| Compound | System | Functional | Zero-point energy EZP [eV] |
|---|---|---|---|
| gaseous SiH3(OMe)⁺ | doublet, cation of: methoxysilane | ωB97X-D3(BJ) | 1.739 |